Computed values

WTi3S3Se5 (Pm)
functional: PBE+D3(BJ)
D_calc: 5.748 g/cm^3
mean distance to the closest neighbouring atom: 2.459 Å
unit-cell parameter a: 5.827 Å
b lattice parameter: 3.336 Å
c-axis lattice parameter: 12.16 Å
cell angle beta (conventional cell): 90.80 °

Bi2SbS3 (P-3m1)
functional: r²SCAN
D_calc: 7.245 g/cm^3
mean distance to the closest neighbouring atom: 2.921 Å
unit-cell parameter a: 4.435 Å
c-axis lattice parameter: 8.555 Å
S-site bond length averaged over the 6 nearest neighbours: 2.931 Å

rock-salt AlAs (Fm-3m), -1.5% equibiaxial strain in (001)
functional: GGA-PBEsol
D_calc: 4.788 g/cm^3
mean distance to the closest neighbouring atom: 2.586 Å
smallest first-neighbour distance of arsenic: 2.586 Å
distance from As to its farthest first-shell neighbor: 2.642 Å
(001) out-of-plane strain: 0.617 %
experiment: unstrained AlAs (zincblende, F-43m): density = 3.7 g/cm³ (298 K)

Ga2SeS (R3m)
functional: PBE+D3(BJ)
D_calc: 4.487 g/cm^3
mean distance to the closest neighbouring atom: 2.419 Å
unit-cell parameter a: 3.696 Å
Ga-site bond length averaged over the 4 nearest neighbours: 2.429 Å

LiInTe2 (R3m)
functional: GGA-PBEsol
D_calc: 4.920 g/cm^3
mean distance to the closest neighbouring atom: 2.702 Å
unit-cell parameter a: 4.507 Å
In-site bond length averaged over the 4 nearest neighbours: 2.838 Å
experiment: LiInTe2 (tetragonal, I-42d): density = 4.87 g/cm³

Pb2Hg3SeTe4 (Imm2)
functional: r²SCAN
D_calc: 7.219 g/cm^3
mean distance to the closest neighbouring atom: 2.825 Å
unit-cell parameter a: 4.583 Å
b lattice parameter: 27.40 Å
c-axis lattice parameter: 5.882 Å
Pb-site bond length averaged over the 4 nearest neighbours: 3.195 Å

Sn2VTe3S2Se (P3m1)
functional: PBE+D3(BJ)
D_calc: 6.048 g/cm^3
mean distance to the closest neighbouring atom: 2.677 Å
unit-cell parameter a: 3.754 Å
c-axis lattice parameter: 18.32 Å
V-site bond length averaged over the 6 nearest neighbours: 2.591 Å

AsGaS2Te (Imm2)
functional: r²SCAN
D_calc: 4.037 g/cm^3
mean distance to the closest neighbouring atom: 2.357 Å
unit-cell parameter a: 7.207 Å
b lattice parameter: 8.177 Å
c-axis lattice parameter: 9.392 Å
As-site bond length averaged over the 4 nearest neighbours: 2.557 Å

InBN2 (R3m)
functional: GGA-PBEsol
D_calc: 6.124 g/cm^3
mean distance to the closest neighbouring atom: 1.701 Å
unit-cell parameter a: 3.050 Å
c-axis lattice parameter: 15.52 Å
In-site bond length averaged over the 4 nearest neighbours: 2.078 Å

Mo2O5 (Cmmm)
functional: rev-vdW-DF2
D_calc: 4.910 g/cm^3
mean distance to the closest neighbouring atom: 1.900 Å
unit-cell parameter a: 3.708 Å
b lattice parameter: 13.06 Å
c-axis lattice parameter: 3.797 Å
Mo-site bond length averaged over the 5 nearest neighbours: 1.915 Å

SiSe2 (P6_3/mmc)
functional: rev-vdW-DF2
D_calc: 5.039 g/cm^3
mean distance to the closest neighbouring atom: 2.576 Å
unit-cell parameter a: 3.512 Å
c-axis lattice parameter: 11.48 Å
closest interatomic contact involving silicon: 2.576 Å
experiment: SiSe2 (Ibam): density = 3.65 g/cm³

WMo (Cmmm)
functional: GGA-PBE
D_calc: 14.55 g/cm^3
mean distance to the closest neighbouring atom: 2.742 Å
unit-cell parameter a: 3.174 Å
b lattice parameter: 4.499 Å
c-axis lattice parameter: 4.473 Å
W-site bond length averaged over the 8 nearest neighbours: 2.748 Å